Simulation summary

According to r2SCAN meta-GGA, As4Ca2Cs3RbSr2 (space group Fmm2) has a nearest-neighbor distance averaged over Cs atoms of 3.636 Å.